{"compound": "Zr3NbMo2N6", "space_group": "#8", "method": "DFT (LDA)", "remark": "doubtful: it includes the strain energy of another functional's geometry", "formation energy from the elements [eV/atom]": -1.40}
{"compound": "ordered PtCuTe1.5S0.5", "space_group": "#139", "method": "DFT (r2SCAN)", "remark": "doubtful: the cell and its end members may not have kept one structure", "mixing energy relative to PtCuTe2 and PtCuS2 in the P4/mmm structure [meV atom⁻¹]": 66.89}
{"compound": "ScInO3(11-20) surface", "space_group": "#161", "system": "8.1 Å thick layer", "method": "DFT (r2SCAN)", "conduction band minimum below the vacuum level [eV]": 4.22}
{"compound": "Cu3AgI4", "space_group": "P-43m", "method": "DFT-PBEsol", "cell volume per atom [Å³ per atom]": 27.9}